Calculated properties

[DD-PBE0 on HSE06 geometries] zinc-blende Si0.5Ge0.5 [No. 216], Si interstitial, an ordered alloy, charge +1, spin 1/2, about C1 symmetry (remark: this charge is never the stable one; sensitive to the k-mesh): combined contribution of all germanium atoms to the net spin magnetisation = 0.36 electrons, combined contribution of all silicon atoms to the net spin magnetisation = 0.64 electrons
[DFT-HSE06] α-quartz GeO2 [P3121], vacancy of O next to a vacancy of O, charge -1, spin 1/2, about C2 symmetry: combined contribution of all germanium atoms to the net spin magnetisation = 0.67 electrons, combined contribution of all oxygen atoms to the net spin magnetisation = 0.34 electrons